{"formula": "the reaction AlClI2* → AlClI* + I* on Al-terminated Al3Ti(110)", "xc": "RPBE//rev-vdW-DF2", "remark": "this method puts whole depositions too far uphill", "ΔE_rxn (species adsorbed separately) [eV]": -0.08}
{"formula": "reaction SiH2Br* → SiHBr* + H* on Si-terminated ZrSi2(021) (axes c < a < b)", "xc": "optB88-vdW//rev-vdW-DF2", "remark": "not checked against measurements", "ΔE_rxn (species adsorbed separately) [eV]": -0.25}
{"formula": "cleavage of nitrogen from surface-bound CCN, with C2 and N both staying adsorbed, on C54-TiSi₂(111) terminated by silicon", "xc": "optB88-vdW//rev-vdW-DF2", "remark": "not checked against measurements; the surface itself rearranges", "ΔE_rxn (species adsorbed separately) [eV]": -0.22}
{"formula": "clean W(110) surface", "case": "reaction ZrCl4 → ZrCl3* + Cl*, simulation cell cross-section 1.13 nm²", "xc": "RPBE//r2SCAN+rVV10", "remark": "not checked against measurements", "reaction energy with the products still adsorbed, referenced to the separated reactants [eV]": -1.00}